DFT results

[DD-RSH-CAM] zinc-blende Ge0.5Si0.5, K substitutional on Ge (K_Ge): r_min(K–Si), charge state q = 0 = 2.79 angstrom, displacement of K from the lattice site in charge state 0 = 1.37 angstrom